DFT-r2SCAN gives the F-43m AlAs host with cadmium incorporated at 3.12% of the aluminum lattice positions (6.8×10²⁰ cm⁻³) (periodic array of neutral dopants, at the undoped r2SCAN lattice, site symmetry -43m) (remark: not checked against measurements) a mean Cd nearest-neighbour bond length of 2.596 Å, a Cd off-centering distance of 0.00 Å and an avg. NN bond length of the replaced host atom (undoped) of 2.459 Å.
DFT-r2SCAN gives AlSb (F-43m) with Cd on 1.56% of the Al sites (2.7×10²⁰ cm⁻³) (periodic array of neutral dopants, at the undoped r2SCAN+rVV10 lattice, site symmetry -43m) (remark: not checked against measurements) a mean Cd nearest-neighbour bond length of 2.759 Å, a Cd off-centering distance of 0.00 Å and an avg. NN bond length of the replaced host atom (undoped) of 2.667 Å.